Mo2ReSnS8 [Pmm2], Pmm2 order with 57% unlike pairs
functional: r2SCAN+D3(BJ)
mean atomic volume: 19.1 A^3/atom